DFT (r2SCAN) gives 6H-Ba3NiO9Ru2 a magnetic moment of 0.00 μB/atom.
DFT (r2SCAN) gives Cu5ScS4 (P2/m) a magnetic moment of 0.00 μB/atom.
DFT (r2SCAN) predicts that cubic CrF6PdRb (F-43m) has an average volume per atom of 15.2 Å^3/atom.
DFT (PBEsol) gives LiCaC2N (P1) an average volume per atom of 12.1 Å^3/atom.
r2SCAN+rVV10 predicts that monoclinic Bi2Na2O5Sr (C2) has a magnetic moment of 0.00 μB/atom.
DFT (r2SCAN) predicts that KAu2Zn2 (P-3m1) has a calculated density of 7.38 g/cm^3, an E_coh of 2.26 eV atom⁻¹ and a DOS at the Fermi level of 0.31 per eV per atom.
r2SCAN+U+rVV10 gives orthorhombic BrCl2Fe (Pnnm) an average volume per atom of 22.9 Å^3/atom.
r2SCAN+U gives LiMnVF6 (P321) a largest local moment of 4.25 μ_B, a saturation magnetic polarisation Js of 0.34 T and an energy of the lowest non-ferromagnetic order relative to the ferromagnetic state of -5 meV per magnetic atom.
PBEsol+DMFT at 600 K with a fixed double counting, paramagnetic predicts that V2FePt3 (Cmmm) (double counting: fixed, kelvin: 600) has a DMFT gap in the paramagnetic phase of 0.0 eV, a mass renormalisation factor within DMFT of 2.3, a DMFT-calculated electronic heat capacity coefficient per f.u. of 38.1 mJ/(mol K²), a largest long-lived local moment along one axis in paramagnetic DMFT of 1.7 μ_B and a largest DMFT instantaneous local moment m_inst along the spin quantisation axis of 2.38 μ_B.
DFT (PBE) predicts that orthorhombic AuCsHg (Imm2) has a formation enthalpy of -0.23 eV atom⁻¹.
hybrid DFT (HSE06) gives cubic H6Rb2Si (Fm-3m) a computed Eg of 3.17 eV.
DFT (PBE) gives NaCuF4 (P21/c) a calculated density of 3.20 g/cm^3, an E_hull (compound itself excluded from the hull) of -48 meV per atom and an E_coh of 3.43 eV atom⁻¹.